Computed values

We ran DFT-PBEsol on rhombohedral Sc₅Hf₃As₈ (#166) and found that its formation energy is -1.29 eV/atom. When hexagonal YZn₂Ga₆ (#191) is calculated with PET-OMat-S (machine-learned potential), the formation energy is -0.11 eV/atom. We ran hybrid DFT (HSE06) on rhombohedral Nb₃Ru₂Mo₂ (#166) and found that its formation energy is -0.04 eV/atom. We ran MACE-MPA-0 (machine-learned potential) on orthorhombic YNiLi (#51) (remark: doubtful: it relaxed to a cell whose proportions differ from the given one's by over 8%) and found that its formation energy is -0.21 eV/atom. We ran hybrid DFT (HSE06) on monoclinic Ca₂Sc₃Se₆ (#12) and found that its formation energy is -2.03 eV/atom. We ran DFT (r2SCAN) on trigonal Mg₃Zn₃SeTe₅ (#156) and found that its formation energy is -0.81 eV/atom. When trigonal Lu₃Cu₃SeS₅ (#157) is calculated with DFT-PBEsol, the formation energy is -1.36 eV/atom. We ran hybrid DFT (HSE06) on AgZnVO4 (I-4) and found that its formation energy is -1.75 eV/atom. We ran PBEsol+D3 on KSbCl4 (C2/m) (remark: doubtful: it relaxed to a cell whose proportions differ from the given one's by over 8%) and found that its formation energy is -1.56 eV/atom. We ran PET-OMat-S (machine-learned potential) on rhombohedral Rh₄Ni (#166) and found that its formation energy is 0.03 eV/atom. We ran DFT (r2SCAN) on CsLiSn4Cl10 (I422) and found that its formation energy is -1.35 eV/atom. We ran TM on L12 Mn₃Ge and found that its formation energy is -0.18 eV/atom. When tetragonal Cu₆MgGe (#123) is calculated with rMS-RPBEl (remark: doubtful: it includes the strain energy of another functional's geometry), the formation energy is -0.05 eV/atom. When tetragonal FePtNi₂ (#123) is calculated with RPA@PBEsol (remark: doubtful: it includes the strain energy of another functional's geometry), the formation energy is -0.22 eV/atom. We ran AM05 on cubic ordered Ge₀.₅Si₂.₅N₄ (#216) (remark: doubtful: it includes the strain energy of another functional's geometry) and found that its formation energy is -0.94 eV/atom. When Ti6W5Rh (Immm) is calculated with hybrid DFT (HSE06) (remark: doubtful: it includes the strain energy of another functional's geometry), the formation energy is -0.05 eV/atom.